Computed values

* hexagonal VPBr (space group #186), two-dimensional crystal, 1 layer: LDA calculated band-gap energy 0.00 eV
* Al2NP (space group Pmc21): PBEsol calculated band-gap energy 0.50 eV
* Mg5HgSTe5 (space group Cm): HSE06@PBE calculated band-gap energy 2.32 eV
* ZrI4 (space group P2/c): HSE06 calculated band-gap energy 2.58 eV
* tetragonal zirconium orthogermanate (space group #88), (001)-oriented surface, 10.5 Å film: HSE06@PBE calculated band-gap energy 5.85 eV
* B4C (space group Cm): PBE0@PBE calculated band-gap energy 4.45 eV; vs observed: B4C (rhombohedral, R-3m): band gap 2.1 eV (298 K, listed as direct)
* orthorhombic zirconium(IV) selenide (space group #29), (100)-oriented surface, 6.7 Å film: PBE calculated band-gap energy 0.77 eV; vs observed: bulk ZrSe2 (phase not stated): band gap 1.2 eV (single crystal, 298 K, indirect, E perpendicular to c, optical transmission)
* KLiTa2O6 (space group R3): HSE06@PBE calculated band-gap energy 4.76 eV
* monoclinic tantalum niobium molybdenum arsenide TaNbMo2As8 (space group #8): LDA calculated band-gap energy 0.00 eV
* ScAlN2 (space group Pna21), (010) surface, 13.7 Å film: BLYP calculated band-gap energy 2.57 eV
* orthorhombic hafnium tin sulfide HfSnS4 (space group #74), (110)-oriented surface, 10.4 Å film: PBE calculated band-gap energy 1.05 eV
* rhombohedral Rb2SeBr3Cl3 (space group #166): r2SCAN+rVV10 calculated band-gap energy 2.25 eV